Simulation summary

LaY (Pmmn) by r²SCAN → nearest neighbours (Y–Y) 3.66 Å, nearest neighbours (La–La) 3.67 Å
C₆H₁₃CdNO₉ (P2₁) by r2SCAN with spin–orbit coupling → valence spin splitting 5 meV, conduction spin splitting 0.00 meV
TiVC (P3m1) by r²SCAN → site moments (Ti) 0.10 μB, site moments (V) 0.29 μB
Hf4FePd15 (P4/mmm) by r²SCAN → sizes of spin moments (with spin-orbit coupling, Fe) 3.67 μB
LaY₂Ga₄ (Immm) by r²SCAN → formation energy -0.8 eV/atom
NaBaAgGeS4 (I-4) by r2SCAN shifted to the HSE06 gap → refractive index at long wavelengths 2.22, electronic permittivity 4.94, refractive index at 589 nm 2.33, birefringence at long wavelengths 0.075, birefringence at 589 nm 0.089, onset of direct absorption at 1 per μm 3.34 eV
Ca₂HgO₂Br₂ (C2/m) by r²SCAN → gap slope with pressure 77.0 meV/GPa, computed gap slope with log volume -3.47 eV, hydrostatic bulk modulus 45.1 GPa
AuInSnSe₃ (Cmcm) by r2SCAN+rVV10 → gap slope with pressure -151 meV/GPa, computed gap slope with log volume 6.28 eV, computed least direct gap slope with log volume 4.44 eV, hydrostatic bulk modulus 41.7 GPa
Pt₂RhSn (P4/mmm) by r²SCAN → states at the Fermi level 0.65 per eV per atom
Ba₂AuGa (P2₁/m) by r²SCAN → width of hyperbolic range 0.00 eV, mean interband ε2 from 800 to 2500 nm 28
C₆H₄BrNO₂Pb (C2/c) by r2SCAN+rVV10 → bulk modulus 16 GPa
YPdBi (P63mc) by r²SCAN → formation energy -1.0 eV/atom
Nb₆AlSb (Pm3̄) by r²SCAN → log moment slope with log volume 1.25, hydrostatic bulk modulus 172 GPa
Sr2RuAgN (P4/mmm) by r²SCAN → width of hyperbolic range 0.00 eV, mean interband ε2 from 800 to 2500 nm 21
K₃Au₅Pb (Imma) by r²SCAN → mean Bader basin volume (K) 20.9 Å³, mean Bader basin volume (Au) 28.3 Å³, mean Bader basin volume (Pb) 34.4 Å³
GdFe4B (P6/mmm) by r²SCAN → shear modulus 85.0 GPa, Young's modulus 213 GPa, Poisson ratio 0.26, density 8.18 g/cm³, hydrostatic bulk modulus 145 GPa, universal anisotropy index 0.01
K₂Dy₄Cu₄Se₉ (C2/m) by r²SCAN → electron density of states mass 1.1 m_e, effective density of conduction states at 300 K 3e+19 per cm³, distance to the next conduction band 0.54 eV, hole mass 0.75 m_e, hole density of states mass 0.98 m_e, effective density of valence states at 300 K 2.4e+19 per cm³
LaNiCuGaSn (P4/nmm) by r²SCAN → mean Bader basin volume (La) 22.1 Å³, mean Bader basin volume (Ni) 17.0 Å³, mean Bader basin volume (Cu) 16.6 Å³, mean Bader basin volume (Ga) 18.6 Å³, mean Bader basin volume (Sn) 22.0 Å³
Lu(OH)2Cl (P21/m) by r2SCAN+rVV10 → electron mass within layers 1.0 m_e, electron density of states mass 1.0 m_e, effective density of conduction states at 300 K 2.7e+19 per cm³, distance to the next conduction band 0.55 eV, hole mass 1.7 m_e, hole mass within layers 1.4 m_e
BiMg₂RhO₆ (R3) by r²SCAN → mean Bader basin volume (Bi) 14.1 Å³, mean Bader basin volume (Mg) 4.6 Å³, mean Bader basin volume (Rh) 11.8 Å³, mean Bader basin volume (O) 12.9 Å³
LaMg₄Ir₂ (P4₂/mnm) by r²SCAN → nearest neighbours (Mg–Ir) 2.70 Å, nearest neighbours (La–Ir) 3.03 Å
FrSbO(OH)₄ (P1̄) by r²SCAN → volume 13 Å³/atom
ZnMn₂GaO₆ (P1) by HSE → computed least direct gap 1.64 eV
Zr₂InSb₃ (P4̄m2) by HSE → computed band gap with spin-orbit coupling 0.00 eV
Sr₃NiIrO₆ (R3̄c) by HSE → mean electron effective mass 12.00 m_e
Pt₂O₃F₂ (P1̄) by HSE → computed least direct gap 0.97 eV
TaMnAl (Imma) by r²SCAN → states at Fermi level with spin-orbit coupling 0.25 per eV per atom, cohesive energy with spin-orbit coupling 5.09 eV/atom
DyPt₂In (P6₃/mmc) by r²SCAN → bulk modulus 137 GPa
ZrRuGa (P6̄2m) by r²SCAN → electrons per atom (filled shells, Zr 4d) 2.9, band centre from the Fermi level (filled shells, Zr 4d) -2.29 eV, electrons per atom (filled shells, Ru 4d) 7.4, band centre from the Fermi level (filled shells, Ru 4d) -2.24 eV, electrons per atom (filled shells, Ga 4s) 1.1, band centre from the Fermi level (filled shells, Ga 4s) -6.84 eV
Y₆Cu₂Al (Immm) by r²SCAN → resistivity times mean free path along worst axis 36.6 ×10⁻¹⁶ Ω m²
LiCa₂CeTe₄ (P2/m) by r2SCAN+rVV10 → mean Bader charge (Li) 0.91 e, mean Bader charge (Ca) 1.47 e, mean Bader charge (Ce) 1.71 e, mean Bader charge (Te) -1.39 e
C₁₆H₁₂Cl₂N₄Zn (P1̄) by r2SCAN+rVV10 → formation energy -0.1 eV/atom